## Ba₅Al₂Se₈ (Cmce)
r²SCAN+rVV10 results
avg. Bader vol. (Ba): 27.2 Å3
avg. Bader vol. (Al): 6.0 Å3
avg. Bader vol. (Se): 37.5 Å3

## Sc₄As₂TeSe (P2/m)
r2SCAN meta-GGA results
avg. Bader vol. (Sc): 11.5 Å3
avg. Bader vol. (As): 30.6 Å3
avg. Bader vol. (Te): 35.7 Å3
avg. Bader vol. (Se): 31.2 Å3

## Mg5Au4Zn (P4/mmm)
r2SCAN meta-GGA results
avg. Bader vol. (Mg): 5.8 Å3
avg. Bader vol. (Au): 29.8 Å3
avg. Bader vol. (Zn): 26.5 Å3

## Li₂U₃O₇(PO₄)₂ (I4₁/amd)
r2SCAN meta-GGA results
avg. Bader vol. (Li): 3.4 Å3
avg. Bader vol. (U): 15.0 Å3
avg. Bader vol. (P): 2.8 Å3
avg. Bader vol. (O): 17.2 Å3